Computed values

At the DFT-PBE level, a sheet of GeBiSbTe4 shows an electron affinity of 4.2 eV.

At the DFT-PBEsol level, a neutral C-site vacancy in Ge$_{2}$SiC (space group Pmn2$_{1}$, #31) (supercell size: 32 atoms) shows a mean outward shift of the defect site's first shell of neighbours of -0.176 Å and a largest shift of a host atom of 0.323 Å.

At the vdW-DF2 level, a hexagonal La$_{2}$O$_{3}$(0001) slab (space group P-3m1, #164) (thickness t = 12.1 Å) shows a surface energy of 0.9 J/m2.

At the MACE-MPA-0+D3(BJ) (machine-learned potential) level, a CdSb(001) slab (space group Pbca, #61) (thickness t = 8.5 Å) shows a surface energy of 0.5 J/m2.

At the DFT-PBEsol level, P replacing Se in a sheet of HfSe$_{2}$ (x_P = 5.56%) shows a height between the outermost atoms of 3.393 Å, a mean distance from the doped site to its 3 nearest neighbours of 2.487 Å and a change in area per atom of 1.587 %.

According to DFT-r2SCAN, a hexagonal close-packed La(0001) slab (thickness t = 6.0 Å) has a density of states within about 0.2 eV of the Fermi level of 1.483 states/eV per atom.

According to PBE+D3(BJ), a neutral Se antisite on the Mo site (site 2 of 2) in ordered W$_{0.25}$Mo$_{0.75}$Se$_{2}$ (space group P-6m2, #187) (36-atom host supercell, chemical potentials taken from the elemental phases) has a defect formation energy of 4.9 eV.

In the lab, ZnSe (phase not stated) shows an ionisation energy of 6.82 eV (photothreshold). At the DFT-PBEsol level, a 2H-ZnSe(10-10) slab (thickness t = 3.4 Å) shows an ionization energy of 5.7 eV.

At the SevenNet-l3i5+D3(BJ) (machine-learned potential) level, Ti2GeO6 (space group C2) (remark: doubtful: the cell and its end members may not have kept one structure) shows an energy of mixing from TiO2 and GeO2 in the P3221 structure of -4.215 meV/atom.

At the DFT-PBE level, Hf replacing Ta in TaP (space group P-6m2, #187) (-1.2% (0001) epitaxial strain, dopant fraction 1/18) shows a lattice constant a of 3.281 Å, a lattice constant c of 3.379 Å, a mean distance from the doped site to its 6 nearest neighbours of 2.570 Å and a change in volume per atom of 0.361 %.

At the DFT (LDA) level, a two-dimensional structure of Nb$_{2}$CS$_{2}$ (space group R-3m, #166) (1-layer) shows a density of states within about 0.2 eV of the Fermi level of 0.309 states/eV per atom.

At the DFT (LDA) level, a neutral La interstitial in LaPb3 (space group P4/mmm) (under +1% of biaxial strain in the (001) plane, 32-atom cell) shows a density of states within about 0.4 eV of the Fermi level of 0.585 states/eV per atom.